Simulation summary

We ran r2SCAN-D4/SMD//B3LYP-D4 on aqueous-phase Hf–O bond scission in the HfO2 cluster model Hf(OH)3-OHf(OH)3 by HO2⁻ without O–O cleavage in the anion (3 further explicit waters, etchant at 1 mol/L, a path on which the metal first binds the new group) (remark: this method missed its lab check; the change with temperature is unreliable; the metal has fewer neighbors than in many solids, so may react far more easily than its film; the metal may hold too few waters; ωB97M-V's barriers on metals are below measured ones; forms with a further bridge, which can be much lower, were left out) and found that its log10 of the pseudo-first-order Eyring rate constant per bond in s⁻¹ at 80 °C and 1 mol/L etchant is 4.4.
We ran PBEsol on S_i migration in baddeleyite-type hafnia (path: the lowest for long-range travel within one plane, charge +2) (remark: a rival form or path lies close; not checked against measurements) and found that its ΔP_min, lowest principal value of the transition-state elastic dipole tensor less the orientational average of the ground-state one (P > 0 for expansion) is -0.5 eV, its middle eigenvalue of ΔP = P_saddle − ⟨P_ground state⟩, with ⟨ ⟩ the average over orientations (positive for lattice expansion) is 9.2 eV and its maximum eigenvalue of the elastic dipole difference P_saddle − ⟨Pgs⟩, with ⟨ ⟩ the average over orientations (positive = expansive) is 21.9 eV.
When the gas-phase dissociation BMe2Br → BMeBr + CH3 is calculated with PBE0-D3(BJ)//ωB97X-D3(BJ) (remark: not checked against measurements), the ΔE_diss(0 K) is 4.36 eV.
When a single Ti adatom on α-cristobalite SiO2(101) with 4.9 single silanols per nm² (unreacted with the surface) is calculated with r2SCAN+rVV10 (remark: this method missed its lab check), the E_bind vs. free atom (> 0 if bound) is 0.95 eV.
When an isolated Zn⁰–Hf⁰ atom pair (lowest electronic state found, head-on collision, by centre-of-mass energy) is calculated with scalar-relativistic CCSD(T) (remark: not checked against measurements; lacks spin-orbit coupling, which matters here), the distance of closest approach at 30 eV is 1.377 angstrom and the distance of closest approach at 100 eV is 1.097 angstrom.
We ran r2SCAN on Ag on the Sc sublattice at the Σ5 (210)[001] symmetric tilt GB of Cu3Au-type Al3Sc (substituting on the most compressed Sc site, one solute atom per 1.12 nm²) (remark: not checked against measurements; the solute relaxes over 1 Å off that site) and found that its energy change on moving the solute from a substitutional site in bulk Al3Sc to the segregation site is -1.06 eV.
We ran PBE0-D3(BJ)//ωB97X-D3(BJ) on the product complex (PC) for the ligand exchange InCl3(g) + BH3(g) → InHCl2(g) + BH2Cl(g) (singlet) (remark: not checked against measurements) and found that its relative enthalpy at 298 K (vs. separated reactants) is -89.3 kJ/mol.
We ran PBEsol on O-deficient, B-doped monoclinic Hf0.5Zr0.5O2 (P21/c), 6.25% of cation sites holding B and 1.56% of O sites empty for charge neutrality (stress-free, one quasi-random Hf15Zr15B2O63 cell) (remark: not checked against measurements) and found that its energy referenced to the polar Pca21 structure is -56.2 meV per formula unit.
We ran HSE06 on a defect pair of Hf-site W and the O self-interstitial (W_Hf–O_i) in ordered Hf0.5Zr0.5O2 (Pc, no. 7) (an ordered alloy, in its lowest form at each charge) (remark: the supercell may bias an open shell's anisotropy; not checked against measurements) and found that its Fermi level above EV at which the stable charge state changes between 0 and -1, for a hydrostatic volume change of -1.5% is 3.446 eV, its Fermi level above EV at which the stable charge state changes between 0 and -1, for a hydrostatic volume change of +1.5% is 3.467 eV, its defect level E(0/-1) − Ev, (001) biaxial strain of -2% is 3.365 eV, its defect level E(0/-1) − Ev, (001) biaxial strain of +2% is 3.556 eV, its ε(0/-1) − E_VBM under [100] uniaxial stress at -1% strain is 3.405 eV and its ε(0/-1) − E_VBM under [100] uniaxial stress at +1% strain is 3.500 eV.
We ran LDA on polar o-ZrO2 with 3.12% of the cations replaced by Mg and 1.56% of the O sites left vacant as compensation ((001) film at -3% biaxial strain, one quasi-random Zr31MgO63 cell, single domain, axis 1 the long one and 3 along the polarization as counted from fluorite) (remark: not checked against measurements) and found that its stiffness tensor element c11 is 444 GPa, its stiffness tensor element c22 is 383 GPa, its stiffness tensor element c33 is 428 GPa, its stiffness tensor element c23 is 167 GPa, its stiffness tensor element c13 is 155 GPa and its stiffness tensor element c12 is 234 GPa.
When an O atom (bonded to 2 In and 2 Zn; 3.35 Å from the defect) at an O vacancy holding one H (charge -1; as H on metal; the missing O was bonded to 1 In, 1 Ga and 1 Zn; nearest metals Ga at 1.7 Å, Zn at 1.9 Å, Zn at 2.9 Å, In at 3.2 Å and In at 3.6 Å) in low-density a-InGaZnO4 model with ρ = 5.24 g·cm⁻³ is calculated with r2SCAN (remark: such values missed their lab check; a learned potential made the glass; it may ionize in a larger cell; metals trap two of the electrons, and in HSE06 such forms are almost never as stable as charge +1), the NQCC C_Q for ¹⁷O is -3.15 MHz and the asymmetry ηQ of the quadrupole coupling tensor is 0.89.
When the gas-phase reaction BHI2 → BHI + I is calculated with ωB97M-V//PBE0-D3(BJ) (remark: not checked against measurements), the bond strength as the dissociation enthalpy at T = 298 K is 337.8 kJ/mol, the reaction Gibbs energy, ΔrG, at T = 298 K and p = 1 bar is 298 kJ/mol, the reaction Gibbs energy, ΔrG, at T = 500 K and p = 1 bar is 271 kJ/mol and the reaction Gibbs energy, ΔrG, at T = 700 K and p = 1 bar is 243 kJ/mol.
When AlN (wurtzite), Sr content 12.5% and Ge content 12.5% of cation sites (stress-free, one quasi-random Al36Sr6Ge6N48 cell) is calculated with LDA, the static dielectric tensor component ε11 = ε22 at constant strain (3 ∥ c) is 9.85 and the static dielectric constant along c at fixed strain is 10.98.
We ran r2SCAN-D4/SMD//B3LYP-D4 on the rupture of the Si–N bond of Si(OH)3-NH2 (a molecular model of silicon nitride) by a water molecule aided by the H2PO4⁻ anion under aqueous conditions (3 further explicit waters, etchant at 1 mol/L, associative path) (remark: this method missed its lab check; ωB97M-V's Si-N barriers are far below those from measured etch rates) and found that its effective activation Gibbs energy at 25 °C (maximum rise above the lowest preceding minimum, reactants included) is 14.7 kJ/mol and its log10 of the pseudo-first-order Eyring rate constant per bond in s⁻¹ at 25 °C and 1 mol/L etchant is 10.2.
We ran rev-vdW-DF2 on the formation of CH2* and CHC* from CH2CHC* on the Co/Si-terminated (100) facet of CoSi already carrying 15.4 Si adatoms per nm² (1.17 nm² cell) (remark: this method missed its lab check on clean surfaces' barriers; the surface itself rearranges; the barrier may be too high, as the path starts above the reactants' lowest state) and found that its reverse barrier height, Eb,rev, from products at infinite separation on the surface is 2.77 eV.
When an isolated [111] wire in vacuum, 1.49 nm in diameter, of NiAl (nickel monoaluminide) (Pm-3m, no. 221) (74 atoms per repeat, as Al37Ni37, 300 K, current along the wire) is calculated with PBEsol on rescaled r2SCAN geometries (remark: not checked against measurements), the G_ball is 20.6 G₀, the area-normalized ballistic conductance is 0.913 ×10¹⁵ S/m², the ballistic conductance per unit area normalised by its bulk value is 0.842 and the fraction of bulk conductivity at the same constant scattering time is 0.583.
When SiH3Cl adsorbed on Si(100)-(2×1), with one Cl on each dimer atom (coverage 0.85 per nm², intact) is calculated with RPBE-D3//r2SCAN+rVV10 (remark: not checked against measurements), the ΔE_ads (negative means binding) is -0.19 eV.
When Si-site Co (CoSi) in 4H-silicon carbide (on the hexagonal site of Si, net spin 3 μB at charge 0 and 4 μB at charge -1, in a metastable form at charge 0) is calculated with HISS (remark: the spin is unsure; such values missed their lab check), the 0 K emission peak width (FWHM) for capture of a CBM electron by the 0 charge state is 0.36 eV and the emission FWHM at 0 K for hole capture in charge state -1 is 0.34 eV.
We ran rev-vdW-DF2 on CO on clean Mo(110) (coverage 0.89 per nm², intact) and found that its shortest interfacial C-Mo bond, adsorbate C to substrate Mo is 1.97 angstrom.
When polar orthorhombic ZrO2 (S.G. 29, Pca21), 1.56% O site vacancies, uncompensated ((111) film at +2% biaxial strain, Zr32O63 cell, single domain, axis 1 the long one and 3 along the polarization as counted from fluorite) is calculated with r2SCAN+rVV10 (remark: not checked against measurements), the stiffness tensor element c11 is 306 GPa, the stiffness tensor element c22 is 363 GPa, the stiffness tensor element c33 is 353 GPa, the stiffness tensor element c23 is 110 GPa, the stiffness tensor element c13 is 81 GPa and the stiffness tensor element c12 is 109 GPa.
We ran transition-state theory on r2SCAN+rVV10 (no better than guessing on published processes) on the initial uptake of Hf(NO3)4 after the inhibitor aniline (100 Pa; a layer with a one-molecule gap in each cell wherever it stays) on bare Cu(111) vs. a-SiO2 (4.1 OH/nm²) (precursor at 10 Pa) (remark: this method missed its lab check on sticking probabilities; first steps on ideal surfaces, not a film's selectivity; one patch of a glass that a learned potential made; the limits are for a further step that takes 1 s or no time; the slab has a lower form; this approach missed its lab check on selectivity; uptake on Cu(111) is rough) and found that its lower bound on the uptake rate on Cu(111) relative to that on SiO2 at 150 °C, as log10 is -16.6 and its maximum log10 ratio of uptake rates, Cu(111) over SiO2, at 150 °C (upper bound) is -14.9.
We ran r2SCAN+rVV10 on polar orthorhombic (Pca21) ZrO2 with Ce on 6.25% of the cation sites ((111) film at 0% biaxial strain, one quasi-random Zr30Ce2O64 cell, lowest unconstrained path found for polarization reversal in 32 formula units) (remark: not checked against measurements) and found that its energy barrier for polarization reversal is 30.8 meV per formula unit.
When the gas-phase dissociative ionization e⁻ + AlH(OiPr) → AlH + OiPr⁺ (rearranged) + 2 e⁻ is calculated with ωB97M-V//ωB97X-D3(BJ) (remark: not checked against measurements), the 0 K thermochemical threshold energy is 8.87 eV.
When the ligand-exchange pathway from Co(CH2CHCH2)(CO)3 + BH3 to CoH(CO)3 + BH2CH2CHCH2 in the gas phase is calculated with transition-state theory with Eckart tunneling on PW6B95-D3(BJ)//ωB97X-D3(BJ) (remark: not checked against measurements), the log10 of the high-pressure-limit rate constant (cm³ molecule⁻¹ s⁻¹) at 100 °C is -19.9, the log10 of the high-pressure-limit rate constant (cm³ molecule⁻¹ s⁻¹) at 200 °C is -18.5, the log10 of the high-pressure-limit rate constant (cm³ molecule⁻¹ s⁻¹) at 300 °C is -17.6 and the log10 of the high-pressure-limit rate constant (cm³ molecule⁻¹ s⁻¹) at 400 °C is -16.9.